DFT results

We ran PBEsol+D3(BJ) on Si₅GeSn₄ in I4̄m2 (remark: without LO-TO splitting) and found that its top zone-centre optical mode is 369 cm⁻¹.